According to SevenNet-l3i5 (machine-learned potential), CsZn4PAs2 (P4/mmm) has a mean atomic volume of 23.4 Å^3/atom.

According to r2SCAN, RbKNaSb (F-43m) has a mean atomic volume of 34.5 Å^3/atom.